First-principles data

* Y₂MoO₅ (P4₂/m): r²SCAN ρ_calc 5.53 g/cm3, formation energy with respect to competing phases 66 meV atom⁻¹, cohesive energy of the solid 6.71 eV per atom
* CrAu₇Bi (P4mm): r²SCAN ρ_calc 15.01 g/cm3, formation energy with respect to competing phases 103 meV atom⁻¹, cohesive energy of the solid 3.25 eV per atom, density of states at the Fermi level 0.34 per eV per atom